Formula	Symmetry	Method	Remark	Result
rubidium cadmium vanadium bromide RbCdVBr$_6$	C2	HSE06	-	max abs(m) in V atomic spheres 1.84 μ_B
NaInS2	R-3m	r2SCAN shifted to the HSE06 gap	-	zero-frequency electronic refractive index 2.34; high-frequency relative permittivity 5.45; refractive index at 589 nm 2.45; Δn (long-wavelength limit) 0.098; birefringence at 589 nm 0.121; ν$_d$ 16
Mn$_3$CrSn$_2$(PO$_4$)$_6$	P1	r2SCAN+U	-	effective mass m$_n$* for electrons 5° away from [01−1] 4.0 m_0; electron effective mass at 5° from the a axis 6.9 m_0
LaYRhZn intermetallic	F-43m	r2SCAN	-	CIELAB lightness L* 69; CIELAB red-green coordinate a* -1; b* value -5; CIELAB chroma 5
SrRhIrP2	P3221	r2SCAN shifted to the HSE06 gap	-	calculated absorption edge offset above E$_g$ 0.02 eV; threshold energy for direct absorption of 10 per micrometer 0.82 eV; α at 589 nm (direct transitions only) 67 per μm; theoretical maximum power conversion efficiency of a 0.5 μm thick solar cell from direct absorption 19.5 %
strontium copper silicide SrCuSi$_2$	P2$_1$/m	r2SCAN	metallic, and in good metals electrons carry most of the heat	Pugh's ductility index (B/G) 1.46; v$_l$ 5.68 km s⁻¹; transverse acoustic velocity 3.40 km s⁻¹; Debye velocity 3.76 km s⁻¹; Debye temp. 418 K; minimum lattice contribution to the thermal conductivity 0.97 W/(m·K)
YPSe	P2$_1$/m	r2SCAN	-	stiffness matrix element C$_{46}$ 2.8 GPa
Heusler Cu₂DyIn	-	r2SCAN	-	modulus of rigidity 44.9 GPa; Young's modulus E 117 GPa; Poisson's ratio ν 0.30; ρ$_{calc}$ 9.47 g/cc; B 96.9 GPa; universal elastic anisotropy (A$_U$) 0.20
Cs$_5$AgPoO$_2$	P4/mmm	HSE06	-	calculated bandgap energy 2.11 eV
Ba2 Cu3 Er1 O6	P4/mmm	r2SCAN shifted to the HSE06 gap	4f levels left out	calculated absorption edge offset above E$_g$ 0.68 eV; threshold energy for direct absorption of 10 per micrometer 3.71 eV; α at 589 nm (direct transitions only) 0.00 per μm; theoretical maximum power conversion efficiency of a 0.5 μm thick solar cell from direct absorption 2.4 %
Pr2O2BrCl	P4mm	HSE06	4f levels left out	calculated bandgap energy 5.81 eV
Ti4NbC4	I4/m	r2SCAN	-	unscreened free-electron (Drude) plasma energy 3.66 eV; smallest principal Drude plasma energy ħω_p 3.16 eV; ħω of the lowest plasmon 21.75 eV; percentage of solar radiation absorbed by an opaque slab 48 %; luminous transmittance of a 10 nm thick film 28 %; hyperbolic spectral bandwidth Δ(ħω) 0.00 eV
NiS6Br2	P-1	r2SCAN+rVV10	-	conduction-band effective mass 1.50 m_0
C₅H₅AgN₂O₂	P2₁/c, monoclinic	r2SCAN+rVV10 shifted to the HSE06 gap	-	refractive index n along [010] at λ = 589 nm 1.70; n at 589 nm along the indicatrix axis 33° from the crystallographic c axis 1.83; refractive index at 589 nm in a direction 17° from the a axis 1.91
lanthanum palladium silver antimonide La$_2$PdAgSb$_4$	P-4m2	r2SCAN+rVV10	-	stiffness matrix element C$_{11}$ 114 GPa; stiffness matrix element C$_{12}$ 47.6 GPa; stiffness matrix element C$_{13}$ 58.5 GPa; stiffness matrix element C$_{33}$ 87.9 GPa; stiffness matrix element C$_{44}$ 28.3 GPa; stiffness matrix element C$_{66}$ 43.8 GPa
HgZnGeS$_4$	I-4	r2SCAN	-	conduction-band effective mass 0.25 m_0
Nb4GaAlC2	P-6m2	r2SCAN	-	interband part of Im ε(ω) at a photon energy of 3 eV 23; interband part of Im ε(ω) at a photon energy of 5 eV 13
GdZrF7	P21	r2SCAN	-	electron density-of-states effective mass 31 m_0; N$_c$ at 300 K 4.3e+21 cm⁻³; spacing of the two lowest conduction bands in the spin channel of the CBM 0.00 eV; m*$_{DOS}$,h 21 m_0; N$_V$ (300 K) 2.4e+21 cm⁻³; ΔE to next VB (same spin) 0.03 eV
ScPt intermetallic	Pnma	r2SCAN	-	reflectivity at 450 nm 47 %; reflectivity at 550 nm 50 %; reflectivity at 633 nm 46 %; reflectivity at 650 nm 46 %
YOsB2	Pnma	r2SCAN	-	ρλ along the worst axis 38.9 ×10⁻¹⁶ Ω m²
CsP$_3$O$_8$	P-3	r2SCAN shifted to the HSE06 gap	-	index of refraction at 589 nm for light polarized perpendicular to the c-axis 1.61; refractive index n$_c$ at 589 nm 1.63
cesium mercury fluoride Cs$_2$HgF	C2/m	r2SCAN+rVV10	-	reflection dip wavelength λ$_{dip}$ 430 nm; dip reflectivity R$_{dip}$ 7 %
NaScGeTe$_3$	P2$_1$/m	r2SCAN+rVV10	-	modulus of the scandium nuclear quadrupole coupling e²Qq/h 3.93 MHz; highest zero-field quadrupole resonance frequency of the Sc nuclei 0.843 MHz; EFG tensor eigenvalue V$_{zz}$ for Ge -3.63 ×10²¹ V/m²; EFG asymmetry parameter η at the Ge site 0.63; modulus of the germanium nuclear quadrupole coupling e²Qq/h 17.2 MHz; highest zero-field quadrupole resonance frequency of the Ge nuclei 2.78 MHz
thulium rhenium silicide Tm$_2$Re$_3$Si$_5$	P4/mnc	r2SCAN	-	ρλ along the worst axis 73.3 ×10⁻¹⁶ Ω m²